[harmonic transition-state theory on rev-vdW-DF2] reaction Sc(Me-amd)3* → Sc(Me-amd)2* + Me-amd* on Al/Sc-terminated Al3Sc(111), Me-amd: N,N'-dimethylacetamidinate (remark: this method missed its lab check on barriers): log10 kf(200 °C) in s⁻¹ = 10.2, log10 kf(300 °C) in s⁻¹ = 10.6, log10 kf(400 °C) in s⁻¹ = 10.8, log10 of the site-normalized backward rate constant in s⁻¹ at unit coverages, 300 °C = 6.8, base-10 logarithm of the reactive sticking coefficient at 300 °C = 0.0
[harmonic transition-state theory on optB88-vdW//rev-vdW-DF2] cyclo[CH2CH2CH2CH2CH2]* → cyclo[CH2CH2CH2CH2CH]* + H* on Rh(211) (remark: the same calculation in rev-vdW-DF2 missed its lab check on barriers): log10 kf(200 °C) in s⁻¹ = 8.4, log10 kf(300 °C) in s⁻¹ = 9.1, log10 kf(400 °C) in s⁻¹ = 9.5, log10 of the site-normalized backward rate constant in s⁻¹ at unit coverages, 300 °C = 6.2, base-10 logarithm of the reactive sticking coefficient at 300 °C = -0.5